DFT results

## tetradymite-type Bi2Te2Se
r²SCAN+rVV10 results
density: 7.56 g/cm³
energy above competing phases: -12 meV/atom
cohesive energy: 2.91 eV/atom
observed: density = 8.08 g/cm³ (kawazulite, calculated from X-ray cell)

## Cs3 Hf2 K1 O6 [Pmc21]
r2SCAN meta-GGA results
density: 5.97 g/cm³
energy above competing phases: 16 meV/atom
cohesive energy: 5.42 eV/atom

## tetragonal perovskite rubidium tantalate [P4mm]
r2SCAN meta-GGA results
density: 7.86 g/cm³
energy above competing phases: 21 meV/atom
cohesive energy: 6.28 eV/atom

## Ir3 Y5 [P4/ncc]
r2SCAN meta-GGA results
density: 8.97 g/cm³
energy above competing phases: -34 meV/atom
cohesive energy: 6.08 eV/atom
states at Fermi level: 0.64 per eV per atom

## As2 Hf1 Te2 Zr2 [R-3m]
r2SCAN meta-GGA results
density: 7.29 g/cm³
energy above competing phases: 33 meV/atom
cohesive energy: 5.16 eV/atom
states at Fermi level: 0.41 per eV per atom

## Bi4 Ni2 O9 [P21/c]
r²SCAN+U results
density: 9.32 g/cm³
energy above competing phases: 45 meV/atom

## Cs4Si4Te3Se7 [P213]
r²SCAN+rVV10 results
density: 3.85 g/cm³
energy above competing phases: 37 meV/atom
cohesive energy: 3.56 eV/atom

## ZnCoCr4O8 [F-43m]
r²SCAN+U results
density: 5.27 g/cm³
energy above competing phases: 1 meV/atom